crystal & system & functional & remark & induced polarization along the film normal at E = 1 MV/cm (softer bias polarity) [μC cm⁻²] & electrostatic energy density stored at 1 MV/cm in the dielectrically softer direction along the film normal [J/cm³] \\
\hline
rutile TiO2 with 1 Al for Ti and 1 Ta for Ti in 8 formula units & lowest arrangement found, (001) film at 0% biaxial strain, space group Cm, the ideal rutile cell's axes a ≤ b, single domain at 0 K and fixed strain & PBEsol & the same calculation in r2SCAN+rVV10 missed its lab check; the cell is polar, so this may be a frozen ferroelectric's response; r2SCAN+rVV10 missed a lab check of how strain shifts anatase's soft mode; undoped rutile TiO2 comes out much too soft & 9.66 & 4.84 \\